DFT results

Within r2SCAN+rVV10, P4/mmm Sr2Nb5O9(001)/F-43m ZnSe(110) (remark: this method failed a lab check: work of separation) is found to have a work of separation of 0.61 J/m². bilayer PbO was studied in r2SCAN+rVV10, where its work of separation equals 0.342 J/m², its shear stiffness equals 43.1 GPa/nm and its gap between the layers' outermost nuclei equals 2.701 Å. Within r2SCAN+rVV10, Fm-3m LiH(100) on Amm2 BaTiO3(100) is found to have a work of separation of 1.54 J/m², a shortest distance across of 1.95 Å and an interface dipole of -0.42 eV. P6422 TaSi2(10-11) on I4/mmm Y2BiO2(101) was studied in r2SCAN+rVV10, where its work of separation equals 1.33 J/m², its shortest distance across equals 1.69 Å and its contact potential equals 2.60 eV. bilayer CaI2 was studied in r2SCAN+rVV10, where its work of separation equals 0.159 J/m², its shear stiffness equals 8.0 GPa/nm and its gap between the layers' outermost nuclei equals 3.449 Å. Ir(001) on Pt2Si(100) (ThH2 structure) was studied in r2SCAN+rVV10, where its work of separation equals 4.11 J/m², its work of adhesion (at most twice the metal's surface energy) equals 4.11 J/m², its contact angle equals 81 degrees and its spacing equals 2.10 Å. C2/c Ta2O5(100)/C2/c Nb2O5(100) was studied in r2SCAN+rVV10, where its work of separation equals 2.45 J/m², its shortest distance across equals 2.10 Å and its interface dipole equals 0.13 eV. MgO(110) with a Pt(111) overlayer was studied in r2SCAN+rVV10 (remark: this method failed a lab check: a work of adhesion's change between two substrates), where its work of separation equals 2.15 J/m², its work of adhesion (at most twice the metal's surface energy) equals 2.15 J/m² and its contact angle equals 89 degrees. As measured, Pt on MgO has a work of adhesion of 1.51 J/m² ((100) face, solid metal particles, ultrahigh vacuum, GISAXS particle shape). Within r2SCAN+rVV10, I4/mmm Sr4As2O(101)/P63/mmc LaSeF(0001) is found to have a work of separation of 1.41 J/m², a shortest distance across of 2.16 Å and an interface dipole of -0.31 eV. P63/mmc YCuO2(10-10) on Fm-3m MgSe(100) was studied in r2SCAN+rVV10, where its work of separation equals 0.61 J/m², its shortest distance across equals 2.05 Å and its interface dipole equals -0.12 eV. MoB2(01−12) with a Pb(001) overlayer was studied in r2SCAN+rVV10, where its work of separation equals 1.93 J/m², its work of adhesion (at most twice the metal's surface energy) equals 0.93 J/m², its contact angle equals 0 degrees and its spacing equals 2.03 Å. Within r2SCAN+rVV10, I-42d CuAlTe2(110)/P-4m2 InGaAs2(112) [zincblende (110)], lattice match 2 is found to have a work of separation of 1.22 J/m², a shortest distance across of 2.33 Å and an interface dipole of 0.08 eV.